## alpha-LiSiNO, -1.2% uniaxial strain along [010]
PBE+D3 results
electron effective mass: 0.50 mₑ

## B2 TiPt [Pm-3m]
DFT-r2SCAN results
remark: without LO-TO splitting
ω_max(Γ): 143 cm^-1

## Cd2BiCl [R3m]
PW91 results
mean density of states in a window of roughly ±0.2 eV centred on EF: 0.213 states/eV per atom
mean Fermi velocity ⟨vF⟩: 3.889 10⁵ m/s

## fluorite-type nickel disilicide, -1.2% biaxial strain in the (001) plane
DFT (LDA) results
mean density of states in a window of roughly ±0.2 eV centred on EF: 0.291 states/eV per atom
mean Fermi velocity ⟨vF⟩: 6.587 10⁵ m/s
E_strained − E_unstrained: 1.338 meV atom⁻¹
average in-plane stress (σxx + σyy)/2 (tensile > 0): -1.604 GPa

## Heusler Co2MnGa [Fm-3m]
RPBE results
mean density of states in a window of roughly ±0.2 eV centred on EF: 0.636 states/eV per atom
mean Fermi velocity ⟨vF⟩: 1.930 10⁵ m/s
electron spin polarization in an energy window around EF: 57.44 %
maximum local spin moment: 2.741 Bohr magnetons
measured: ordered moment 3 μB (L21, for Mn)

## Sr2SbH [P4/mmm]
SevenNet-l3i5 (machine-learned potential) results
modulus of rigidity (Hill average): 15.77 GPa
aggregate Young's modulus Y (VRH): 40.23 GPa
C11: 45.06 GPa
C12: 20.64 GPa
C13: 19.67 GPa
C33: 60.33 GPa

## HoFe4Bi12 [Immm]
DFT-PBE results
mean atomic volume: 26.6 Å3/atom

## InAlPSb [Pmm2]
DFT-PBEsol results
mean atomic volume: 27.0 Å3/atom

## Hf3Ta2Al3 [P6_3/mcm]
DFT-PBE results
mean density of states in a window of roughly ±0.4 eV centred on EF: 0.649 states/eV per atom

## WCrSiN [Pmm2], on the lattice of WMoSiN
LDA (VWN) results
net magnetic moment μ: 0.09 μB per atom

## PdTiGe2 [Pmm2]
MACE-MPA-0 (machine-learned potential) results
remark: doubtful: it relaxed to a cell whose proportions differ from the given one's by over 8%
B0: 111 GPa

## CaGd2Au7Si4 [Pnnm]
PBE+U results
maximum local spin moment: 6.910 Bohr magnetons

## CaMgSeTe [R3m]
DFT-PBE results
C13: 28.98 GPa
C33: 83.67 GPa
C44: 28.85 GPa

## MnFe7 [P2/m], +2% biaxial strain in the (001) plane
DFT-PBE results
distance from Fe to its farthest first-shell neighbor: 2.500 Å
lattice strain perpendicular to the (001) planes: -1.525 %

## tistarite (titanium(III) oxide)
DFT-PBEsol results
remark: doubtful
mean density of states in a window of roughly ±0.2 eV centred on EF: 0.413 states/eV per atom

## Cr3MoN2 [Imm2]
MACE-MPA-0 (machine-learned potential) results
mean atomic volume: 10.3 Å3/atom